Calculated properties

1. YRuCo2Ga4 (R-3m), (10-10) surface, 4.7 Å film: HSE06 calculated electronic band gap 0.00 eV
2. Pt5 W1 (R32): HSE06 calculated electronic band gap 0.00 eV
3. Al1 Mg4 Pd1 (I422), (100) face, 16.8 Å thick layer: PBEsol calculated electronic band gap 0.00 eV
4. Hf1 Mn4 Ti6 Zr1 (I4/mmm): HSE06 calculated electronic band gap 0.00 eV
5. N1 Sc2 Zn1 (Cmcm), (110) face, 9.3 Å thick layer: HSE12s calculated electronic band gap 0.00 eV
6. Cu1 Nb1 Te2 (P2₁/m), (001) face, 20.6 Å thick layer: HISS calculated electronic band gap 0.00 eV
7. PtCo2RuAl4 (I4/mmm): PBEsol calculated electronic band gap 0.00 eV
8. As1 S4 Ti1 (P2/m), atomically thin sheet, thickness of 2 layers: LDA calculated electronic band gap 0.00 eV
9. Ni2 Si2 Yb1 (I4/mmm), (100) face, 3.9 Å thick layer: HSE06 calculated electronic band gap 0.00 eV
10. Ba1 Br3 Rb1 (Pmmn), (100) face, 12.2 Å thick layer: PBEsol+D3(BJ) calculated electronic band gap 4.29 eV
11. In6 Ti5 (Immm): r²SCAN calculated electronic band gap 0.00 eV
12. La1 N1 Rh2 Si2 (I4/mmm), (100) face, 8.0 Å thick layer: HSE12s calculated electronic band gap 0.00 eV
13. Rb₂O (rubidium monoxide) (R3̄m), (112̄0) face, 6.3 Å thick layer: PBEsol (remark: doubtful: the cells may differ in a second way, such as a distortion that only some of them made, so their differences needn't come from the stated change) calculated electronic band gap 0.53 eV
14. Ag5 Lu1 (C2/m): HSE06 calculated electronic band gap 0.00 eV
15. S2 Se1 Sn2 Te1 (Pm), atomically thin sheet, thickness of 2 layers: r2SCAN+rVV10 calculated electronic band gap 0.00 eV
16. Ag1 Pt1 (R3̄m), (101̄1) face, 9.6 Å thick layer: HSEsol calculated electronic band gap 0.00 eV
17. Co2 Lu3 Mg3 Y1 (Pm): HSE06 calculated electronic band gap 0.00 eV
18. O9 Pb1 Si4 (P6̄c2): r2SCAN0 calculated electronic band gap 5.78 eV
19. In4GaAs4Sb (I-4m2), (100) surface, 4.3 Å film: PBEsol calculated electronic band gap 0.67 eV
20. Se6 Ti2 V1 (C2/m): r2SCAN+D3(BJ)-ATM calculated electronic band gap 0.00 eV
21. hexagonal perovskite rubidium cobalt trichloride: HSE06 (remark: doubtful: the cells may be in different spin or electronic states, so their differences needn't come from the stated change) calculated electronic band gap 3.23 eV
22. Ba9 Ga4 (I4/m), (110) face, 9.4 Å thick layer: optB88-vdW calculated electronic band gap 0.00 eV
23. Ag2 Al1 Co3 (C2/m), (100) face, 8.1 Å thick layer: WC calculated electronic band gap 0.00 eV
24. VCr2 (Cmcm), (010) surface, 18.2 Å film: LDA calculated electronic band gap 0.00 eV